| Formula | Symmetry | System | Functional | Formation energy [eV] |
|---|---|---|---|---|
| KIr4O8 | I4/m | neutral B interstitial, 26-atom cell, from the pure elements | MACE-MPA-0 (machine-learned potential) | 0.04 |